Calculations on In2MnF6 (No. 2) with HSE06 hybrid DFT yield an electronic contribution to the dielectric constant of 3.01, a RI of 1.73, a birefringence magnitude of 0.199, a reflectance R (hν < E_g) of 0.072 and an electronic polarisability of 11.9 Å³ per formula unit.